| Formula | Space group | Method | Remark | Near-Fermi-level density of states (DOS, window half-width ≈ 0.2 eV) [states/eV per atom] | Spin polarization ratio near the Fermi energy [%] |
|---|---|---|---|---|---|
| Mn3Co4Pd | P-4m2 | PBEsol | doubtful: two programs disagree under PBEsol | 1.059 | -44.96 |